- Cl2Hg5S4 in Cm: r2SCAN+rVV10 mean Bader basin volume (Hg) 24.3 Å³, mean Bader basin volume (S) 25.9 Å³, mean Bader basin volume (Cl) 32.3 Å³